Calculated properties

the gas-phase ligand exchange Ni(CH2CHCH2)2 + SiH3N(CH3)2 → Ni(CH2CHCH2)(N(CH3)2) + SiH3CH2CHCH2
functional: PW6B95-D3(BJ)//ωB97X-D3(BJ) (ωB97X-V for some structures)
remark: not checked against measurements
298 K enthalpy of the transition structure for elementary step 2 of 2 on the singlet PES relative to infinitely separated reactants: 97.2 kJ mol⁻¹

the gas-phase ligand exchange ReF6 + AlI3 → ReF5I + AlFI2
functional: PBE0-D3(BJ)//ωB97X-D3(BJ)
remark: not checked against measurements; strong spin-orbit coupling is left out
enthalpy of TS 1 of 2 at 298 K relative to the separated reactants, doublet surface: 7.0 kJ mol⁻¹

gas-phase ligand exchange MoO2(acac)2 + SiH3N(CH3)2 → MoO2(N(CH3)2)(acac) + SiH3OC(CH3)(CHC(CH3)(O)), acac: acetylacetonate
functional: PBE0-D3(BJ)//ωB97X-D3(BJ)
remark: not checked against measurements
298 K enthalpy of the transition structure for elementary step 2 of 2 on the singlet PES relative to infinitely separated reactants: 22.5 kJ mol⁻¹

gas-phase conversion of W(OH)3Br2 to W(OH)4Br via protonolysis by H2O with release of HBr
functional: PW6B95-D3(BJ)//ωB97X-D3(BJ)
remark: the same calculation in ωB97M-V missed its lab check on activation energies; strong spin-orbit coupling is left out
enthalpy of TS 1 of 2 at 298 K relative to the separated reactants, doublet surface: -8.6 kJ mol⁻¹

gas-phase oxidative addition Rh(hfac)(CO) + HCl → RhH(hfac)Cl(CO), hfac: hexafluoroacetylacetonate
functional: ωB97M-V//ωB97X-D3(BJ)
remark: this method missed its lab check on activation energies
298 K enthalpy of the transition structure for elementary step 2 of 2 on the singlet PES relative to infinitely separated reactants: -68.6 kJ mol⁻¹

ligand-exchange pathway from ReCl5 + Al(CH3)3 to Re(CH3)Cl4 + Al(CH3)2Cl in the gas phase
functional: PW6B95-D3(BJ)//ωB97X-D3(BJ)
remark: not checked against measurements; a far lower saddle may exist; strong spin-orbit coupling is left out
H(TS) − H(separated reactants) at 298 K for triplet step 2 of 2: -68.0 kJ mol⁻¹

gas-phase reaction between WF6 and GeH2 yielding the insertion product W(GeH2F)F5
functional: CCSD(T)//ωB97X-D3(BJ) (ωB97X-V for some structures)
remark: the same calculation in ωB97M-V missed its lab check on activation energies; its basis overbinds saddles with such heavy atoms, so the barrier is probably too low
298 K enthalpy of the transition structure for elementary step 2 of 2 on the singlet PES relative to infinitely separated reactants: -56.2 kJ mol⁻¹

ligand-exchange pathway from BBr3 + BCl3 to BBr2Cl + BBrCl2 in the gas phase
functional: r2SCAN-D4//ωB97X-D3(BJ)
remark: not checked against measurements
298 K enthalpy of the transition structure for elementary step 1 of 2 on the singlet PES relative to infinitely separated reactants: 59.3 kJ mol⁻¹